| Formula | Space group | Method | Onset of direct absorption at 1 per μm [eV] | Calculated onset above band gap [eV] | Onset of direct absorption at 10 per μm [eV] | Direct absorption at 589 nm [per μm] | Efficiency of an ideal solar cell 0.5 μm thick by direct absorption [%] |
|---|---|---|---|---|---|---|---|
| I<sub>6</sub>OSr<sub>4</sub> | P6<sub>3</sub>mc, hexagonal | r2SCAN+rVV10 shifted to the HSE06 gap | 4.91 | 0.12 | 5.30 | 0.00 | 0.0 |
| AtLaLi<sub>2</sub>O<sub>6</sub> | R-3, rhombohedral | r2SCAN shifted to the HSE06 gap | 3.28 | 0.23 | 3.80 | 0.00 | 2.2 |
| F<sub>7</sub>Fr<sub>3</sub>Hg<sub>2</sub> | I4/mmm, tetragonal | r2SCAN shifted to the HSE06 gap | 4.73 | 1.72 | 5.03 | 0.00 | 0.0 |
| CeO<sub>5</sub>W | C2/c, monoclinic | r2SCAN shifted to the HSE06 gap | 3.07 | 0.30 | 3.57 | 0.00 | 3.5 |
| B<sub>2</sub>Ga<sub>4</sub>O<sub>9</sub> | C2/m, monoclinic | r2SCAN shifted to the HSE06 gap | 5.76 | 0.44 | 6.89 | 0.00 | 0.0 |
| Br<sub>6</sub>Cs<sub>3</sub>Rh | C2/m, monoclinic | r2SCAN+rVV10 shifted to the HSE06 gap | 3.30 | 0.14 | 4.09 | 0.00 | 1.9 |
| Cs2ZrGe2O7 | C2/c | r2SCAN shifted to the HSE06 gap | 6.35 | 0.54 | 6.74 | 0.00 | 0.0 |
| AgAsO<sub>4</sub>Pb | P-1, triclinic | r2SCAN shifted to the HSE06 gap | 3.73 | 0.31 | 4.22 | 0.00 | 0.4 |
| Cs<sub>2</sub>CuH<sub>3</sub> | P6<sub>3</sub>/mmc, hexagonal | r2SCAN+rVV10 shifted to the HSE06 gap | 3.30 | 0.36 | 3.44 | 0.00 | 2.0 |
| CmSiS3 | P21/c | r2SCAN shifted to the HSE06 gap | 3.46 | 0.46 | 3.74 | 0.00 | 1.4 |
| CeO<sub>3</sub>Rb<sub>2</sub> | C2/m, monoclinic | r2SCAN shifted to the HSE06 gap | 4.14 | 0.12 | 4.32 | 0.00 | 0.0 |
| Cl<sub>4</sub>I<sub>2</sub>Rb<sub>2</sub>U | I4/mmm, tetragonal | r2SCAN+U shifted to the HSE06 gap | 3.19 | 0.06 | 5.16 | 0.00 | 0.9 |
| Cm<sub>2</sub>SiO<sub>4</sub>(CO<sub>3</sub>) | P-1, triclinic | r2SCAN shifted to the HSE06 gap | 6.47 | 0.08 | 6.68 | 0.00 | 0.0 |
| octalithium silicate | P6<sub>3</sub>cm, hexagonal | r2SCAN shifted to the HSE06 gap | 6.52 | 0.06 | 7.80 | 0.00 | 0.0 |
| Ba<sub>4</sub>Br<sub>10</sub>Pb | Immm, orthorhombic | r2SCAN shifted to the HSE06 gap with spin–orbit coupling | 3.83 | 0.01 | 3.96 | 0.00 | 0.2 |
| Cs<sub>2</sub>O<sub>19</sub>Si<sub>8</sub>Zn<sub>2</sub> | C2, monoclinic | r2SCAN shifted to the HSE06 gap | 6.56 | 0.29 | 8.29 | 0.00 | 0.0 |
| GeO<sub>8</sub>P<sub>2</sub>Pb | C2/m, monoclinic | r2SCAN shifted to the HSE06 gap with spin–orbit coupling | 5.83 | 0.31 | 6.02 | 0.00 | 0.0 |
| thallium jarosite (Fe<sub>3</sub>H<sub>6</sub>O<sub>14</sub>S<sub>2</sub>Tl) | - | r2SCAN+U shifted to the HSE06 gap | 2.91 | 0.18 | 3.89 | 0.00 | 5.9 |
| Rb2CuNiO4 | Fdd2 | r2SCAN+U shifted to the HSE06 gap | 3.30 | 0.52 | 3.89 | 0.00 | 1.5 |
| ordered K<sub>0.5</sub>Na<sub>0.5</sub>BeF<sub>3</sub> | C2/c, monoclinic | r2SCAN shifted to the HSE06 gap | 9.76 | 0.09 | 10.70 | 0.00 | 0.0 |
| Ba3PaF10 | Cmcm | r2SCAN shifted to the HSE06 gap | 4.17 | 0.92 | 9.18 | 0.00 | 0.1 |
| C<sub>6</sub>N<sub>4</sub>O | P2<sub>1</sub>/c, monoclinic | r2SCAN+rVV10 shifted to the HSE06 gap | 5.94 | 0.13 | 6.01 | 0.00 | 0.0 |
| Ga<sub>10</sub>O<sub>20</sub>Sr<sub>3</sub>Ti | C2/m, monoclinic | r2SCAN shifted to the HSE06 gap | 4.71 | 0.12 | 5.04 | 0.00 | 0.0 |
| C<sub>20</sub>H<sub>18</sub>O | P-1, triclinic | r2SCAN+rVV10 shifted to the HSE06 gap | 3.36 | 0.09 | 4.29 | 0.00 | 1.3 |